Simulation summary

r²SCAN+rVV10 predicts that CdH2O2 (P-3m1) has a CBM effective mass of 0.33 m_e. PBE+D3(BJ) gives Mo3WSe8 (Imm2, no. 44) ((010) in-plane biaxial strain of +2.4%) (remark: doubtful) a CBM effective mass of 0.62 m_e. r²SCAN+D3(BJ) gives KBiO2 (R-3m, no. 166) (at 7.5 GPa) a CBM effective mass of 0.35 m_e. DFT-r2SCAN gives Pb3ZrTi2O9 (Cmmm) a CBM effective mass of 0.75 m_e. DFT-PBEsol gives TlNaTiF6 (F-43m) (remark: doubtful) a CBM effective mass of 8.46 m_e. SCAN gives SrTi2SnO6 (P4/mmm, no. 123) (remark: doubtful) a CBM effective mass of 0.65 m_e. DFT-r2SCAN gives Sc4AlN5 (R-3m, no. 166) a CBM effective mass of 0.29 m_e. DFT-PBEsol gives Ca3O2Se (I4/mmm) a CBM effective mass of 0.34 m_e.